crystal; space group; system; functional; remark; substitution energy [eV]
WP2; Cmc21; Fe substituting for W, 1 in 12; DFT-r2SCAN; -; 1.33
antiperovskite Sr3SnO; Pm-3m; As-for-Sn substitution, 1-in-7 replacement; DFT-HSE06; doubtful: it includes the strain energy of another functional's geometry; -0.02
VRh3; Pm-3m; Ta-for-vanadium substitution, 1-in-8 replacement; DFT-HSE06; -; -1.07
Ti3C2Si; P6_3/mmc; S-for-C substitution, 1-in-16 replacement; DFT (LDA); doubtful: it includes the strain energy of another functional's geometry; -0.14
Ta3Mo2Rh; P4/mmm; W-for-Mo substitution, 1-in-8 replacement; MACE-MPA-0 (machine-learned potential); -; 0.21
NbMo3Se7Te; P1; W-for-Mo substitution (next to 5 Se and 1 Te), 1-in-6 replacement; rVV10; -; 0.43
Hf2Zr2C3; P-1; O-for-C substitution (next to 3 Hf and 3 Zr), 1-in-12 replacement; DFT (LDA); doubtful: it includes the strain energy of another functional's geometry; -4.37
PbSnS2; R3m; Ga-for-Sn substitution, 1-in-7 replacement; DFT-HSE06; doubtful: it includes the strain energy of another functional's geometry; 0.56
CoSe (cobalt(II) selenide); -; Te-for-Se substitution in a sheet, 1-in-18 replacement; DFT-HSE06; doubtful: the cells may differ in a second way, such as a distortion that only some of them made, so their differences needn't come from the stated change; 0.19
Sc10Ga3As3; P-62m; Ge substituting for Ga, 1 in 6; DFT-r2SCAN; -; -0.81
Ba4CaAl5Sn; P-6m2; Bi-for-Sn substitution, 1-in-4 replacement; DFT-PBEsol; doubtful; -0.53
SrRuSi3; I4mm; Al-for-Si substitution (4-fold site), 1-in-27 replacement; r2SCAN+D3(BJ)-ATM; -; 0.17
rock-salt indium phosphide; Fm-3m; Ta-for-In substitution, 1-in-16 replacement; SCAN+rVV10; doubtful: it includes the strain energy of another functional's geometry; -0.64
Ba4IrO6; R-3c; Pt-for-Ir substitution, 1-in-4 replacement; DFT-r2SCAN; -; 0.14
Sb4Te3; R-3m; Cd substituting for Sb (3-fold site), 1 in 16; optB86b-vdW; doubtful: it includes the strain energy of another functional's geometry; 0.54
Cs3RhF6; R-3; Rb-for-Cs substitution (site 1 of 2), 1-in-9 replacement; DFT-PBEsol; -; -0.11